Simulation summary

At the r²SCAN ΔSCF on r²SCAN+rVV10 geometries level, a surface Rh atom (bonded to 9 Rh, and to 2 C of the adsorbate; 0.1 Å above the adsorbate-free surface's top heavy atom; one of 2 alike) beside intact adsorbed aniline on adsorbate-free Rh(111) (coverage = 1.01/nm2) (remark: its lab check passed, but had no case like this) shows a Rh 3d5/2 binding energy (referenced to the Fermi level, calibrated to one measured line) of 307.17 eV, a Rh 3d5/2 binding energy shift relative to the substrate peak of -0.05 eV, an initial-state contribution to the Rh 3d5/2 core-level shift relative to the substrate peak of -0.33 eV and a ΔBE_final(Rh 3d5/2) vs. substrate peak of 0.28 eV.